Computed values

Formula; Space group; Theory; Bulk modulus [GPa]; experiment
AlO(OH); Cm; DFT (r2SCAN); 100; AlO(OH) (phase not stated): bulk modulus = 134 GPa